With HSE06, we obtain for a (11-20) surface slab of TiTa3C4 (thickness ≈ 8 Å, indexed as {110} in the underlying cubic cell, V substituted for the outermost Ta) an electronic density of states near the Fermi level (within about 0.2 eV) of 0.297 states/eV per atom. Calculations on a Ga substitutional on Al in orthorhombic AlAu (Cmcm, #63) (1/12 substitution) with r2SCAN+SOC yield a substitution energy E_sub of 0.51 eV. Calculations on monoclinic Sn2SrCs2S4 (C2/m, #12) with LDA yield a Debye temperature (elastic) of 183.6 K. With PBEsol, we obtain for a Pt substitutional on Nb in CrB-type NbB (1/14 substitution) an electronic density of states near the Fermi level (within about 0.4 eV) of 0.315 states/eV per atom. With PET-OMat-S (machine-learned potential), we obtain for monoclinic Ga6PSb4As (C2, #5) a longitudinal wave speed cL in a polycrystal of 4.241 km s⁻¹, a polycrystalline transverse sound velocity of 2.490 km s⁻¹ and a Debye temperature (elastic) of 273.2 K. With LDA, we obtain for hexagonal CuZr6Sb2 (P-62m, #189) an electronic density of states near the Fermi level (within about 0.4 eV) of 0.900 states/eV per atom. Calculations on a sheet of GeBiSbTe4 (Pm) (1 layer) with MS1 (remark: doubtful) yield an electron affinity of 4.78 eV. Calculations on a Ga substitutional on vanadium (site 3 of 3) in triclinic SnV3O8 (P1, #1) (1/9 substitution) with HSE06 yield a unit-cell edge length a of 3.770 Å, a cell parameter along the b axis of 6.415 Å, a cell length c of 6.549 Å, a mean dopant-site bond length (CN = 5) of 1.962 Å and a ΔV_atom/V_atom of -0.282 %. With PBEsol, we obtain for a neutral vanadium antisite on the Fe site (site 1 of 3) in orthorhombic Pt3Fe3V2 (Pmmm, #47) (32 atoms/cell) (remark: doubtful) an electronic density of states near the Fermi level (within about 0.4 eV) of 0.871 states/eV per atom, a near-EF spin polarization of -35.06 %, a total magnetization of the cell of 12.62 Bohr magnetons and a highest spin magnetic moment among all atomic sites of 2.457 Bohr magnetons. With r2SCAN+SOC, we obtain for Ga substituting for Al (next to 8 Al and 6 Mo) in Mo4Al3 (I4/mmm) (1 in 15) an electronic density of states near the Fermi level (within about 0.4 eV) of 0.492 states/eV per atom. With r2SCAN+D3(BJ), we obtain for 6R-TaS2 (R3m, #160) a unit-cell edge length a of 3.340 Å and a cell length c of 35.83 Å. As measured, it has a = 3.335, c = 35.85 Å (6R). With LDA, we obtain for a neutral vacant Zn site (site 1 of 3) in 6H-ZnS (36 atoms/cell) a calculated maximum gap around the Fermi energy of 1.694 eV and a calculated energy of the lowest unoccupied state relative to the highest occupied state of 0.000 eV. When undoped ZnS (6H, P63mc) is measured, the band gap is 3.84 eV. With PBEsol, we obtain for a neutral Cu vacancy in CaNiCuSi2 (I-4m2) (25-atom cell, from the pure elements) an E_f of 1.10 eV. With HSE06, we obtain for trigonal CuNi2Co7 (P3m1, #156) an electronic density of states near the Fermi level (within about 0.4 eV) of 0.347 states/eV per atom, a near-EF spin polarization of -38.84 % and a highest spin magnetic moment among all atomic sites of 2.086 Bohr magnetons. With SOGGA, we obtain for an O substitutional on F in rhombohedral MnSrF6 (R-3m, #166) (1/24 substitution) (remark: doubtful: it includes the strain energy of another functional's geometry) a substitution energy E_sub of 2.78 eV. With r2SCAN, we obtain for a neutral In vacancy in CaZnIn (Pnma) (24-atom cell) an average displacement of first-nearest-neighbor atoms away from the defect site of -0.015 Å and a maximum displacement of a host atom from its unrelaxed position of 0.220 Å.